Crystal, Symmetry, Functional, λe-ph
HgPt, P4/mmm, linear response in PBEsol, 0.15
A15 Mo3Pt, Pm-3n, linear response in PBEsol, 1.02
BeTaB, P6̄m2, linear response in PBEsol, 0.05